Task: estimate the HSE06 result for a missing C atom in Mg₂C₃ (space group C2/m, #12) (2a site at (0, 0, 0)) (remark: further charges may be stable).
Answer: (−1/−2) thermodynamic transition level above the valence band edge 1.89 eV and (−1/−2) thermodynamic transition level below the conduction band edge 0.41 eV

Task: estimate the r²SCAN with HSE06 band edges result for Hg vacancy in Mg3HgO4 (space group Cmmm) (remark: further charges may be stable).
Answer: (−1/−2) thermodynamic transition level above the valence band edge 0.80 eV and (−1/−2) thermodynamic transition level below the conduction band edge 1.34 eV